At the M11-L level, SiC (P3m1) shows a calculated bandgap energy of 2.6 eV. Experimentally, SiC (6H, P63mc) has a band gap of 3.03 eV (0 K, indirect).
According to optB88-vdW+SOC, Cu3Ni2 (#164) has a calculated bandgap energy of 0.0 eV.
According to LDA, CaCo2Ge2 (I4/mmm) has a calculated bandgap energy of 0.0 eV.
At the DD-r²SCANH level, C14H12O8S4 (P-1) (at 4.5 GPa) shows a calculated bandgap energy of 2.2 eV.
At the PBEsol+DMFT level, MoWPt4 (C2/m) shows a calculated bandgap energy of 0.0 eV.
At the HSE06 level, InGa4Al2As7 (#160) (on the lattice of InGa4Al2P7) shows a calculated bandgap energy of 1.5 eV.
According to rVV10, V2Cr2Al5 (#71) has a calculated bandgap energy of 0.0 eV.
At the LDA level, ordered In0.5Ga0.25Al0.25N (#38) shows a calculated bandgap energy of 0.8 eV.